Calculated properties

Crystal & Space group & Case & Method & Remark & Cl 2p XPS chemical shift vs. Cl on the O site (q = +1) [eV] \\
\hline
monoclinic ZrO2 & P21/c & Cl on O's site next to Ge on Zr's site, charge -1, on the O site with 3 Zr at 2.05 to 2.16 Å, atom: Cl with 4 Zr at 2.40 to 3.24 Å, 1 Ge at 2.49 Å and 6 O at 2.74 to 2.97 Å, part of the defect & PBEsol ΔSCF on r²SCAN geometries & such values missed their lab check, which had only other elements & -0.93 \\